DFT results

r2SCAN+rVV10 run on pristine Ru(0001), Cl atom (in Cl4W; bonded to W, and to Ru of the surface; one of 3 alike) of the adsorbed product of the step WCl5 → WCl4* + Cl*, coverage 0.99 per nm² (remark: the product may have lower forms) finished: bond length d(Cl-W) = 2.40 Å, interatomic distance of the Cl-Ru bond (adsorbate to substrate) = 2.43 Å, z − z(top heavy atom of the adsorbate-free surface) = 2.5 Å